DFT results

* Mo at the Σ27(115)[11̄0] STGB in fcc Cu, substituting on the most compressed Cu site, one solute atom per 1.00 nm²: DFT (r2SCAN) (remark: this method missed its lab check) energy of the segregated solute minus that of the solute on a substitutional site in bulk Cu 0.26 eV